Crystal & Symmetry & Case & lab value & Functional & Remark & Result \\
\hline
cubic In$_{2}$LiPt & No. 225 & - & - & vdW-DF-cx & - & calculated band gap 0.00 eV \\
orthorhombic O$_{4}$TeZr & No. 65 & - & - & PBEsol & - & atomic volume 13.5 A^3/atom \\
nickel & - & - & bulk modulus 177.3 GPa (fcc) & PBEsol & doubtful & bulk modulus B$_{0}$ 228 GPa \\
trigonal Hf$_{2}$SSe$_{3}$ & No. 156 & - & - & PBE+D3(BJ) & - & a-axis length 3.686 Å; lattice parameter c 12.00 Å; crystal density 7.360 g/cc; mean nearest-neighbour (NN) spacing 2.623 Å; d$_{min}$(S–first shell) 2.540 Å; longest S–X distance (X = first-shell neighbor) 2.540 Å \\
tetragonal BiHgPZn$_{2}$ & No. 99 & - & - & r²SCAN+rVV10 & doubtful & DOS near E$_{F}$ (about ±0.2 eV) 0.287 states/eV per atom \\
hexagonal SSeSn & No. 186 & +1.5% (0001) biaxial strain, out-of-plane dimension fixed & - & PBE+D3(BJ) & - & lowest Γ-point phonon frequency excluding acoustic modes (imaginary reported as negative) 22.91 cm-1 \\
ScGaAl2N4 & Pm & - & - & PBE & - & heat of formation -1.18 eV per atom \\
monoclinic Ge$_{3}$Si$_{2}$Sn$_{5}$ & No. 8 & (001) plane strained biaxially by +0.5% & - & PBE & - & strain energy E$_{s}$ 0.341 meV per atom; average in-plane stress (σ$_{xx}$ + σ$_{yy}$)/2 (tensile > 0) 0.458 GPa \\